GFN1-xTB (tight binding) predicts that Al4PAs3 (space group No. 25) has a softest optical mode frequency at q = 0 (negative if unstable) of 57.55 cm-1.

PET-OMAD-S (machine-learned potential) gives Ti3Mn (space group Immm) (at 1.5 GPa) a softest optical mode frequency at q = 0 (negative if unstable) of 158.3 cm-1.